{"compound": "hexagonal Ge3Ti3V2", "space_group": "No. 193", "system": "under uniaxial strain of -0.8% in the [0001] direction", "method": "MACE-MPA-0 (machine-learned potential)", "cell volume per atom [Å³ per atom]": 15.1}